Simulation summary

When orthorhombic Ba2PdGe in Amm2 is calculated with DFT-r2SCAN, the Pd–Ge nearest-neighbor distance is 2.54 Å, the Ba–Ge nearest-neighbor distance is 3.27 Å and the Ba–Pd nearest-neighbor distance is 3.28 Å.